First-principles data

isotropic Eliashberg theory in PBEsol, with spin-orbit coupling gives Ta3Te2 (I4/mmm) an isotropic Migdal–Eliashberg critical temperature including the spin-orbit interaction of 0.6 K.
isotropic Eliashberg theory in PBEsol, with spin-orbit coupling gives tetragonal Na4Sn (I4/m, tetragonal) an isotropic Migdal–Eliashberg critical temperature including the spin-orbit interaction of 0.0 K.